Computed values

Crystal & Space group & Case & Functional & Remark & Result \\
\hline
Sc2Zn2MgO6 & R3m & - & r²SCAN & - & lowest optical-branch frequency at the BZ center (negative for an imaginary mode) 71.77 cm^-1; orientationally averaged electronic relative permittivity εr,∞ 3.844; direction-averaged n(0) 1.961; Δn (ne − no) -0.044 \\
ordered Mg0.4Zn0.6S0.4Se0.6 & R3m & - & GGA-PBEsol & - & calculated energy band gap 1.61 eV \\
Ba4PoTe3 & Pm-3m & +1.6% biaxial strain in the (001) plane & GGA-PBEsol & - & lowest optical-branch frequency at the BZ center (negative for an imaginary mode) 35.98 cm^-1; orientationally averaged electronic relative permittivity εr,∞ 6.335; direction-averaged n(0) 2.517 \\
Pt2ZrSe6 & P-3m1 & - & r2SCAN+D3(BJ) & without LO-TO splitting & maximum zone-center phonon frequency (no LO-TO splitting) 269 cm^-1 \\